Task: estimate the r2SCAN+D3(BJ) result for Ga<sub>2</sub>TeS (P6<sub>3</sub>mc) (+2.4% biaxial strain in the (0001) plane, other dimensions held).
Answer: calculated band gap 0.97 eV

Task: estimate the DFT-LDA result for NO<sub>2</sub> (P-1) (at 8 GPa).
Answer: lowest optical phonon at the zone centre (negative if imaginary) 154.4 cm⁻¹